Computed values

| compound | space group | system | method | remark | resistivity of a 5 nm wide square wire at 295 K [μΩ-cm] | resistivity of a 10 nm wide square wire at 295 K [μΩ-cm] | resistivity of a 20 nm wide square wire at 295 K [μΩ-cm] |
|---|---|---|---|---|---|---|---|
| NbS (niobium monosulfide) | P-6m2 | (11-20) top surface, current along [0001], single crystal with fully diffuse surfaces | r2SCAN + a Boltzmann size-effect model | not checked against measurements; its bulk resistivity comes from a calculation that missed its lab check | 22.3 | 17.4 | 15.1 |